| Crystal | System | Method | Summed atomic spin populations Σρ_spin of the reactant 1 fragment |
|---|---|---|---|
| the reactant complex of the gas-phase ligand exchange IrCl3 + SiH3N(CH3)2 → Ir(N(CH3)2)Cl2 + SiH3Cl | triplet | ωB97X-D3(BJ) | 1.70 |